Within PBE, Al2YLaO6 (space group R32, No. 155) is found to have a volume per atom of 10.8 Å^3/atom.
Within LDA, indium substituting for silicon (InSi) in HgRh2Li4Si (space group R3m, No. 160) (1 in 4) (remark: doubtful) is found to have a substitution energy of 0.81 eV.
Sn3Si3N8 (space group P-6) was studied in HSE06, where its calculated largest spacing between adjacent energy levels near the Fermi level equals 2.808 eV and its calculated HOMO-LUMO energy gap ΔEHL equals 2.808 eV.
Within PBEsol, a neutral As-on-In antisite (site 1 of 4) in In4GaAs5 (space group Cm) (30-atom cell) is found to have an average nearest-neighbor outward relaxation at the defect site of -0.024 Å and a maximum host-atom displacement Δr_max of 0.034 Å.
a CdPbSeTe(11-20) slab (space group R3m, No. 160) (8.5 Å film) was studied in MS2 (remark: doubtful: it includes the strain energy of another functional's geometry), where its surface energy σ equals 0.29 J m-2.
W4Ag2YLaO16 (space group C2, No. 5) was studied in PBEsol, where its density ρ equals 7.619 g/cc, its average nearest-neighbour interatomic distance equals 1.910 Å, its lattice constant a equals 10.02 Å, its b equals 10.91 Å, its c equals 7.241 Å and its angle β between the conventional lattice vectors a and c equals 127.8 °.
Within PBEsol, a rock-salt LaAs(110) slab (19.7 Å film) is found to have an electronic density of states near the Fermi level (within about 0.2 eV) of 0.227 states/eV per atom.
Within r²SCAN+rVV10, nitrogen substituting for sulfur (NS) (site 1 of 3) in ordered SnS1.5Se0.5 (space group P3m1, No. 156) (1 in 12) is found to have a net spin magnetisation per cell of 1 μ_B and a largest on-site spin moment of 0.597 μ_B.
ilmenite-type MgSnO3 (space group R-3) was studied in rigid-ion Morse (force field), where its volume per atom equals 11.5 Å^3/atom.
A neutral bismuth antisite on the tellurium site (BiTe) (site 5 of 6) in a sheet of BiScSb2Te6 (20-atom cell) was studied in PBEsol (remark: doubtful), where its net spin magnetisation per cell equals 0.480 μ_B and its largest on-site spin moment equals 0.042 μ_B.
Within r²SCAN, a neutral molybdenum antisite on the tungsten site (MoW) in ordered W0.5Mo0.5O3 (space group P4/n, No. 85) (32-atom cell) is found to have an average nearest-neighbor outward relaxation at the defect site of -0.008 Å and a maximum host-atom displacement Δr_max of 0.017 Å.
Zr3CN2 (space group I4/mmm, No. 139) was studied in PET-MAD-S 1.6 (machine-learned potential), where its incompressibility equals 213 GPa.